Simulation summary

Compound & Symmetry & System & Method & Remark & Result & lab value \\
\hline
HfMnB4 & P6/mmm & - & r2SCAN+DMFT at 600 K with a fixed double counting & - & proportion of states on the magnetic ions at the poorer edge of the DMFT band gap, defined as 0 if the gap is absent or set by a broad band 0.00 % & - \\
BaCu$_2$O$_3$ & No. 92 & - & r2SCAN+U & - & net spin moment 0.00 Bohr magnetons per atom & - \\
B2 Co1 Cu1 O5 & P$\bar{1}$, no. 2 & - & r2SCAN+U & - & volume 9.8 Å^3/atom & - \\
Ba2MnAlN3 & P-1 & - & DFT (r2SCAN) & - & ρ 5.43 g/cc; formation energy ΔE$_{cp}$ relative to the most competing phases 157 meV/atom; cohesive energy E$_c$ 4.47 eV per atom & - \\
SnF$_4$ & No. 139 & - & DFT (r2SCAN) & - & shear elastic modulus 41 GPa; modulus of elasticity 98 GPa & - \\
CuSc$_2$O$_3$(TeO$_3$) & No. 57 & - & r2SCAN+rVV10 & - & theoretical E$_g$ 1.16 eV & - \\
MgSb$_2$S$_4$ & No. 36 & - & r2SCAN+rVV10 & - & volume 24.1 Å^3/atom & - \\
ZrVTe$_4$ & No. 7 & - & r2SCAN+rVV10 & the magnetic order is undecided & net spin moment 0.50 Bohr magnetons per atom & - \\
tetragonal AgI & - & treated as non-magnetic & r2SCAN+rVV10 & - & ρ 6.27 g/cc; cohesive energy E$_c$ 2.58 eV per atom & AgI (phase not stated): density = 5.68 g/cm³ (298 K), cohesive energy = 108.5 kcal/mol (298 K) \\
Y$_3$Fe$_4$Rh$_2$Ge$_2$Si$_4$ & No. 139 & - & DFT (r2SCAN) & the magnetic order is undecided & max. atomic moment 2.71 Bohr magnetons; saturation magnetic polarisation J$_s$ 0.50 T; magnitude of the spin polarisation P at the Fermi energy 25 %; energy change from FM to the most stable non-FM ordering 2 meV per magnetic atom & - \\
α-Se$_2$Br$_2$ & - & - & r2SCAN+rVV10 & - & ρ 4.12 g/cc; formation energy ΔE$_{cp}$ relative to the most competing phases 31 meV/atom; cohesive energy E$_c$ 2.16 eV per atom & - \\
Sr$_2$In$_3$N$_2$ & No. 139 & - & DFT (r2SCAN) & - & formation energy per atom -0.47 eV per atom & - \\